compound & symmetry & system & functional & result \\
\hline
TiAsTe & Immm, no. 71 & - & r²SCAN+DMFT at 600 K with a fixed double counting, paramagnetic & E_g (DMFT, paramagnetic) 0.0 eV; ratio of the DMFT effective mass to the band mass 1.10; DMFT local moment μ_loc (instantaneous) 1.569 μ_B; long-lived local magnetic moment (DMFT) 0.06 μ_B \\
TiMn2Ga5 & I4/mmm & - & PBEsol+DMFT at 600 K with a fixed double counting, paramagnetic & E_g (DMFT, paramagnetic) 0.0 eV; largest DMFT instantaneous local moment m_inst along the spin quantisation axis 3.08 μ_B; largest long-lived local moment along one axis in paramagnetic DMFT 2.71 μ_B \\
Mo₃B₂ & P4/mbm, no. 127 & j: 0.27, double counting: fixed, bands: r2scan, kelvin: 600 & r²SCAN+DMFT at 600 K with J = 0.27 eV and a fixed double counting, paramagnetic & E_g (DMFT, paramagnetic) 0.0 eV; ratio of the DMFT effective mass to the band mass 1.08; γ_DMFT per f.u. 5.8 mJ/(mol K²); largest long-lived local moment along one axis in paramagnetic DMFT 0.08 μ_B; largest DMFT instantaneous local moment m_inst along the spin quantisation axis 1.659 μ_B \\
TiV₂C₂ & R-3m, no. 166 & double counting: fixed, bands: r2scan, kelvin: 600 & r²SCAN+DMFT at 600 K with a fixed double counting, paramagnetic & E_g (DMFT, paramagnetic) 0.0 eV; ratio of the DMFT effective mass to the band mass 1.17; long-lived local magnetic moment (DMFT) 0.05 μ_B; DMFT local moment μ_loc (instantaneous) 1.715 μ_B \\